Calculations on NbTi3C2 (Pm) with PBEsol yield a bulk resistivity at room temperature of 29 micro-ohm cm.
Calculations on TaRhRu2 (I-4m2) with r2SCAN yield a bulk resistivity at room temperature of 20 micro-ohm cm.
With r2SCAN, we obtain for Ba2Sr2Zn (P4/mmm) a bulk resistivity at room temperature of 103 micro-ohm cm.
With PBEsol, we obtain for SrMg2InAl (I4mm) a bulk resistivity at room temperature of 18 micro-ohm cm.
Calculations on Zr6Si2Al (P-62m) (in the unit cell of Zr6Ga2Al) with r2SCAN yield a bulk resistivity at room temperature of 104 micro-ohm cm.
With PBEsol, we obtain for Zr4GeC2S (P-6m2) a bulk resistivity at room temperature of 47 micro-ohm cm.
With PBEsol, we obtain for Ti3V (Cmcm) (remark: doubtful) a bulk resistivity at room temperature of 138 micro-ohm cm.
With r2SCAN, we obtain for V4C2SSe (P-6m2) a bulk resistivity at room temperature of 53 micro-ohm cm.
Calculations on Sc3Ir2In3 (P-62m) (on the lattice of Ti3Ir2In3) with PBEsol yield a bulk resistivity at room temperature of 23 micro-ohm cm.
Calculations on InAl3N2As2 (P3m1) (+0.5% biaxial strain in the (11-20) plane) with PBEsol (remark: doubtful) yield a bulk resistivity at room temperature of 55 micro-ohm cm.
With PBEsol, we obtain for NbRu7 (P-6m2) a bulk resistivity at room temperature of 14 micro-ohm cm.
Calculations on Ca2Ni3Sn (R-3m) with r2SCAN yield a bulk resistivity at room temperature of 28 micro-ohm cm.
With r2SCAN, we obtain for Y2ZnNiB2N2 (P-4m2) a bulk resistivity at room temperature of 21 micro-ohm cm.
Calculations on RuRh (P-6m2) with r2SCAN yield a bulk resistivity at room temperature of 10 micro-ohm cm.
Calculations on La2PSe (P4/mmm) (in the unit cell of La2AsSe) with PBEsol yield a bulk resistivity at room temperature of 20 micro-ohm cm.
Calculations on Mg2Ga (P4/nmm) (in the unit cell of Mg2Si) with r2SCAN yield a bulk resistivity at room temperature of 11 micro-ohm cm.
Calculations on Zr2Ga (P6_3/mmc) with r2SCAN yield a bulk resistivity at room temperature of 61 micro-ohm cm.
With r2SCAN, we obtain for TaAgGe2 (P4/nmm) a bulk resistivity at room temperature of 51 micro-ohm cm.
Experiment gives unstrained CoSi2 (Fm-3m) a resistivity of 24 μΩ cm. Calculations on CaF2-type cobalt disilicide (+3% biaxial strain parallel to (110)) with r2SCAN yield a bulk resistivity at room temperature of 12 micro-ohm cm.
With r2SCAN, we obtain for ScPd2In2 (P-3m1) a bulk resistivity at room temperature of 10 micro-ohm cm.
Calculations on AgB (I4/mmm) with PBEsol yield a bulk resistivity at room temperature of 13 micro-ohm cm.
Calculations on TaNbCN (P-3m1) (on the lattice of TaMoCN) with PBEsol yield a bulk resistivity at room temperature of 32 micro-ohm cm.
With PBEsol, we obtain for Ta4Mo (R-3m) a bulk resistivity at room temperature of 17 micro-ohm cm.
With PBEsol, we obtain for ZrTi2Al4 (I4/mmm) a bulk resistivity at room temperature of 32 micro-ohm cm.